Computed values

Within DD-PBE0 on HSE06 geometries, Cu on Ga's site in wurtzite GaN [P63mc] (charge +1, spin 3/2, about C3v symmetry, nucleus: Ga with 4 N at 1.94 to 1.96 Å, 5.2 Å from the atom with the most spin) is found to have an e²qQ/h for ⁶⁹Ga of 5.79 MHz and a net unpaired spin inside the atomic Voronoi polyhedron of -0.001 electrons.